DFT (r2SCAN) run on a-InGaZnO₄ (low density, 5.53 g/cc), O atom (bonded to 1 In and 2 Zn; 3.53 Å from the defect) at an O vacancy (charge 0; the missing O was bonded to 1 Ga and 3 Zn; nearest metals Zn at 1.7 Å, Ga at 1.8 Å, Zn at 2.2 Å, Zn at 3.3 Å and Zn at 3.5 Å) (remark: not checked against measurements; a learned potential made the glass; with the core hole its sign may differ) finished: initial-state O 1s core-level binding energy shift relative to the O average in the defect-free film = -0.52 eV, ΔE_B(O 1s, initial state) with respect to the same site in the defect-free cell = 0.19 eV